First-principles data

PET-OMAD-S+D3(BJ) (machine-learned potential) predicts that the (11-20) CsSrBiBr6 surface in P312, No. 149 (7.6 Å film) has a surface energy per unit area of 0.22 J m-2. LDA predicts that the (101) ordered CoGe0.2Si0.8 surface in P4/m, No. 83 (9.7 Å film) (remark: doubtful: it includes the strain energy of another functional's geometry) has a surface energy per unit area of 2.01 J m-2. r2SCAN+D3(BJ)-ATM+SOC predicts that the (11-20) TiNbMo surface in P3m1, No. 156 (6.7 Å film) (remark: doubtful: it includes the strain energy of another functional's geometry) has a surface energy per unit area of 2.67 J m-2. r2SCAN gives the (11-20) Al2BPAs2 surface in P3m1, No. 156 (5.6 Å film) a surface energy per unit area of 0.49 J m-2. MACE-MPA-0 (machine-learned potential) predicts that the (11-20) KBiSe2 surface in R3m, No. 160 (4.2 Å film) has a surface energy per unit area of 0.25 J m-2. HSE06 gives the (110) CuBi3O6 surface in P2/m, No. 10 (6.3 Å film) a surface energy per unit area of 0.25 J m-2. PBEsol predicts that the (10-10) BaMo3Se3 surface in P63/m, No. 176 (7.7 Å film) has a surface energy per unit area of 0.36 J m-2. r2SCAN+rVV10 predicts that the (11-20) Mg2Zn3S4Te surface in R3m, No. 160 (5.9 Å film) (remark: doubtful: it includes the strain energy of another functional's geometry) has a surface energy per unit area of 0.52 J m-2. PET-OMat-S (machine-learned potential) predicts that the (010) NiAgCu2Al6 surface in Cm, No. 8 (8.2 Å film) has a surface energy per unit area of 1.08 J m-2. PBEsol predicts that the (001) ZrTiAg surface in P4/nmm, No. 129 (9.3 Å film) has a surface energy per unit area of 1.50 J m-2. SevenNet-0 (machine-learned potential) gives the (100) EuPdGe3 surface in I4mm, No. 107 (4.4 Å film) a surface energy per unit area of 0.54 J m-2. PET-OMat-S (machine-learned potential) gives the (001) Y4Ga2N surface in I4/mmm, No. 139 (14.8 Å film) a surface energy per unit area of 0.54 J m-2.